Computed values

Q: What does transition-state theory on optB88-vdW//r2SCAN+rVV10 give for the reaction [C6H6N]* + CoCp2 → C5H5* + [C6H6N]Co(C5H5)* (CoCp2 = bis(cyclopentadienyl)cobalt) at a full inhibitor layer of aniline (bound by aniline → C6H6N* + ½ H2; 1.9 per nm²) on bare Ru(0001) (1.57 nm² cell, gas at 10 Pa) (remark: not checked against measurements; with estimated vibrations)?
A: The log10 of the rate constant of the reaction from the adsorbed state in s⁻¹ (250 °C) is 5.2.

Q: What does transition-state theory on optB88-vdW//r2SCAN+rVV10 give for the reaction AlCl3 → AlCl* + Cl* + Cl* at a full inhibitor layer of (dimethylamino)trimethylsilane (bound by SiMe3(NMe2) → SiC5H14N* + ½ H2; 2.0 per nm²) on clean molybdenum (110) surface (1.54 nm² cell, gas at 10 Pa) (remark: not checked against measurements; a higher saddle may lie on the way; the inhibitors move aside, over an unknown barrier; with estimated vibrations)?
A: The log10 of the rate constant of the reaction from the adsorbed state in s⁻¹ (250 °C) is 12.2.

Task: estimate the transition-state theory on optB88-vdW//r2SCAN+rVV10 result for the reaction [C4H12NSi]* + Mo(MeCp)(CO)2(NO) → [C4H12NSi]Mo(MeCp)(CO)(NO)* + CO (Mo(MeCp)(CO)2(NO) = dicarbonyl(methylcyclopentadienyl)(nitrosyl)molybdenum) at a full inhibitor layer of bis(dimethylamino)dimethylsilane (bound by SiMe2(NMe2)2 + H* → SiC4H12N* + C2H7N; 2.1 per nm²), less one molecule per cell, on amorphous SiO2 surface bearing 4.1 OH groups per nm² (1.45 nm² cell, gas at 10 Pa) (remark: not checked against measurements; an unconfirmed saddle; one patch of a glass that a learned potential made; the reference layer relaxed to a lower form; the slab has a lower form; with estimated vibrations).
Answer: log10 of the rate constant of the reaction from the adsorbed state in s⁻¹ (250 °C) -9.6

Task: estimate the transition-state theory on optB88-vdW//r2SCAN+rVV10 result for the reaction Ru(tmm)(CO)3 → Ru(tmm)(CO)2* + CO* (Ru(tmm)(CO)3 = tricarbonyl(trimethylenemethane)ruthenium) at a full inhibitor layer of benzotriazole (bound by benzotriazole → C6H4N3* + ½ H2; 4.7 per nm²), less one molecule per cell, on clean copper (111) surface (1.48 nm² cell, gas at 10 Pa) (remark: not checked against measurements; the inhibitors move aside, over an unknown barrier; with estimated vibrations).
Answer: log10 of the rate constant of the reaction from the adsorbed state in s⁻¹ (250 °C) -11.0

Q: What does transition-state theory on optB88-vdW//r2SCAN+rVV10 give for the reaction O-H* + HfCpCl3 → O-HfCl3* + CpH (HfCpCl3 = trichloro(cyclopentadienyl)hafnium) at a full inhibitor layer of acetylacetone (enol) (bound by Hacac + OH* → C5H7O2* + H2O; 3.3 per nm²), less one molecule per cell, on amorphous HfO2 surface bearing 6.7 OH groups per nm² (1.19 nm² cell, gas at 10 Pa) (remark: not checked against measurements; one patch of a glass that a learned potential made; with estimated vibrations)?
A: The log10 of the rate constant of the reaction from the adsorbed state in s⁻¹ (250 °C) is -0.1.

Q: What does transition-state theory on rev-vdW-DF2//r2SCAN+rVV10 give for the reaction O-[C3H9Si]* + Hf(NMe2)4 → O-Hf(NMe2)3* + [C3H9Si]NMe2 (Hf(NMe2)4 = tetrakis(dimethylamido)hafnium) at a full inhibitor layer of (dimethylamino)trimethylsilane (bound by SiMe3(NMe2) + H* → SiC3H9* + C2H7N; 2.8 per nm²), less one molecule per cell, on wurtzite-phase ZnO(0001) hydroxylated to a coverage of 5.6 bridge-bonded OH per nm² (1.44 nm² cell, gas at 10 Pa) (remark: not checked against measurements; an unconfirmed saddle; the polar slab has an unscreened field; with estimated vibrations)?
A: The log10 of the rate constant of the reaction from the adsorbed state in s⁻¹ (250 °C) is -0.9.

Q: What does transition-state theory on rev-vdW-DF2//r2SCAN+rVV10 give for the reaction O-H* + Ru(tmm)(CO)3 → O-Ru(CO)3(tmm·H)* (Ru(tmm)(CO)3 = tricarbonyl(trimethylenemethane)ruthenium) at a full inhibitor layer of 3-hexyne (bound by hexyne + H* → C6H11*; 3.1 per nm²), less one molecule per cell, on TiN(111) terminated by a full O overlayer where the next N plane would sit, with one H per three O (1.62 nm² cell, gas at 10 Pa) (remark: not checked against measurements; from a constrained structure, not a true saddle; with estimated vibrations)?
A: The log10 of the rate constant of the reaction from the adsorbed state in s⁻¹ (250 °C) is -18.2.

Q: What does transition-state theory on optB88-vdW//r2SCAN+rVV10 give for the reaction [C6H5N]H* + Ru(EtCp)2 → [C6H5N]Ru(EtCp)* + EtCpH (Ru(EtCp)2 = bis(ethylcyclopentadienyl)ruthenium) at a full inhibitor layer of aniline (bound by aniline + OH* → C6H6N* + H2O; 2.7 per nm²), less one molecule per cell, on amorphous MoO3 with 4.1 OH per nm² (a model of molybdenum's native oxide) (1.46 nm² cell, gas at 10 Pa) (remark: not checked against measurements; one patch of a glass that a learned potential made; with estimated vibrations)?
A: The log10 of the rate constant of the reaction from the adsorbed state in s⁻¹ (250 °C) is -8.0.

Task: estimate the transition-state theory on optB88-vdW//r2SCAN+rVV10 result for the reaction Si(nPr)(OMe)3 → Si(nPr)(OMe)2* + OMe* (with one of the surface's OH pulled off it and onto the Si; Si(nPr)(OMe)3 = trimethoxy(propyl)silane) on hydroxylated (-111) surface of monoclinic ZrO2, with 4.5 bridging OH groups per nm² (1.33 nm² cell, gas at 10 Pa) (remark: r2SCAN+rVV10 missed its lab check on sticking probabilities; a higher saddle may lie on the way; includes a rearrangement of the surface; with estimated vibrations).
Answer: log10 of the rate constant of the reaction from the adsorbed state in s⁻¹ (250 °C) 6.8

Task: estimate the transition-state theory on rev-vdW-DF2//r2SCAN+rVV10 result for the reaction [C4H9S]* + Mo(NMe2)4 → NMe2* + [C4H9S]Mo(NMe2)3 (Mo(NMe2)4 = tetrakis(dimethylamido)molybdenum) at a full inhibitor layer of butanethiol (bound by BuSH → C4H9S* + ½ H2; 6.1 per nm²) on clean tungsten (110) surface (1.48 nm² cell, gas at 10 Pa) (remark: not checked against measurements; a structure isn't fully relaxed; an inhibitor lifts off the surface, over an unknown barrier; from a constrained structure, not a true saddle; its electronic state is in doubt; with estimated vibrations).
Answer: log10 of the rate constant of the reaction from the adsorbed state in s⁻¹ (250 °C) -70.2

Q: What does transition-state theory on rev-vdW-DF2//r2SCAN+rVV10 give for the reaction MoH(C5H5)2* + H2 → MoH2(C5H5)* + CpH on β-Si3N4(0001) with 6.0 OH and 6.0 NH per nm², carrying the product of O-H* + MoCp2H2 → O-MoH(C5H5)2* + H2 (1.50 nm² cell, gas at 10 Pa) (remark: not checked against measurements; the slab has a lower form; with estimated vibrations)?
A: The log10 of the rate constant of the reaction from the adsorbed state in s⁻¹ (250 °C) is -8.1.

Task: estimate the transition-state theory on HSE06-D3(BJ)//r2SCAN+rVV10 result for the reaction [C6H7N]* + MoCl5 → [C6H7N]·MoCl5 at a full inhibitor layer of aniline (bound by aniline → aniline*; 0.9 per nm²) on amorphous Al2O3 with 7.2 F per nm² (1.11 nm² cell, gas at 10 Pa) (remark: not checked against measurements; one patch of a glass that a learned potential made; the slab has a lower form; with estimated vibrations).
Answer: log10 of the rate constant of the reaction from the adsorbed state in s⁻¹ (400 °C) 3.4

Q: What does transition-state theory on optB88-vdW//r2SCAN+rVV10 give for the reaction Hf(NMe2)4 → C8H23HfN4* + H* (by C-H scission; Hf(NMe2)4 = tetrakis(dimethylamido)hafnium) at a full inhibitor layer of 3-hexyne (bound by hexyne → C6H9* + H*; 2.6 per nm²) on clean (001) surface of C54-type TiSi2 (1.57 nm² cell, gas at 10 Pa) (remark: not checked against measurements; the slab has a lower form; with estimated vibrations)?
A: The log10 of the rate constant of the reaction from the adsorbed state in s⁻¹ (250 °C) is -6.0 and the log10 of the reaction probability per collision (250 °C) is -18.2.

Task: estimate the transition-state theory on rev-vdW-DF2//r2SCAN+rVV10 result for the reaction MoO2Cl2 → MoO2Cl2* (in which the surface's Ge-Ge bond parts) on Ge(100)-(2×1) with H-Ge-Ge-H surface dimers (one H per dimer atom) (1.28 nm² cell, gas at 10 Pa) (remark: this method missed its lab check on sticking probabilities; its electronic state is in doubt; with estimated vibrations).
Answer: log10 of the rate constant of the reaction from the adsorbed state in s⁻¹ (250 °C) 0.1

Task: estimate the transition-state theory on HSE06-D3(BJ)//r2SCAN+rVV10 result for the reaction Ge-H* + SiH3Cl → Ge-SiH3* + HCl on Si0.5Ge0.5(100)-(2×1) with the dangling bond of each dimer atom saturated by one H (1.22 nm² cell, gas at 10 Pa) (remark: r2SCAN+rVV10 missed its lab check on sticking probabilities; one random arrangement of the alloy; with estimated vibrations).
Answer: log10 of the rate constant of the reaction from the adsorbed state in s⁻¹ (250 °C) -3.6

Task: estimate the transition-state theory on rev-vdW-DF2//r2SCAN+rVV10 result for the reaction O-H* + MoF6 → O-MoF5* + HF (with that O pulled off the surface in the product's settled form) on hydroxylated (0001) surface of hexagonal La2O3 with 10.0 OH groups per nm² (1.20 nm² cell, gas at 10 Pa) (remark: this method missed its lab check on sticking probabilities; a higher saddle may lie on the way; an unconfirmed saddle; an upper limit; includes a surface proton's move; the slab has a lower form; the surface has many forms, and lower ones may exist).
Answer: log10 of the rate constant of the reaction from the adsorbed state in s⁻¹ (250 °C) -4.5

Q: What does transition-state theory on HSE06-D3(BJ)//r2SCAN+rVV10 give for the reaction Si-H* + GeCl4 → Si-GeCl3* + HCl on hydrogen-terminated silicon (110) surface with one H atom on each topmost Si (1.25 nm² cell, gas at 10 Pa) (remark: r2SCAN+rVV10 missed its lab check on sticking probabilities; with estimated vibrations)?
A: The log10 of the rate constant of the reaction from the adsorbed state in s⁻¹ (250 °C) is -10.3.

Task: estimate the transition-state theory on optB88-vdW//r2SCAN+rVV10 result for the reaction [C4H10O3P]* + Ru(tmm)(CO)3 → [C4H10O3P]Ru(tmm)(CO)2* + CO (Ru(tmm)(CO)3 = tricarbonyl(trimethylenemethane)ruthenium) at a full inhibitor layer of butylphosphonic acid (bound by BuPO3H2 → PC4H10O3* + ½ H2; 5.4 per nm²), less one molecule per cell, on clean cobalt (0001) surface (1.47 nm² cell, gas at 10 Pa) (remark: not checked against measurements; an unconfirmed saddle; the top may be a constrained point on the way into the layer; with estimated vibrations).
Answer: log10 of the rate constant of the reaction from the adsorbed state in s⁻¹ (250 °C) -22.3

Q: What does transition-state theory on optB88-vdW//r2SCAN+rVV10 give for the reaction MoO2Cl2 → MoOCl2* + O* at a full inhibitor layer of aniline (bound by aniline → C6H6N* + ½ H2; 3.0 per nm²) on clean rhodium (111) surface (0.99 nm² cell, gas at 10 Pa) (remark: not checked against measurements; an unconfirmed saddle; its electronic state is in doubt; r2SCAN+rVV10's magnetism here may be an artefact; with estimated vibrations)?
A: The log10 of the rate constant of the reaction from the adsorbed state in s⁻¹ (400 °C) is 2.7.

Q: What does transition-state theory on rev-vdW-DF2//r2SCAN+rVV10 give for the reaction Hf(NEtMe)4 → Hf(NEtMe)3* + NEtMe* (with further changes of bonds; Hf(NEtMe)4 = tetrakis(ethylmethylamido)hafnium) on bare NiSi(010), in the setting Pnma, whose b is the shortest axis (2.26 nm² cell, gas at 10 Pa) (remark: this method missed its lab check on sticking probabilities; other bonds change too; the saddle may be that of another motion; the slab has a lower form; with estimated vibrations)?
A: The log10 of the rate constant of the reaction from the adsorbed state in s⁻¹ (250 °C) is 1.3.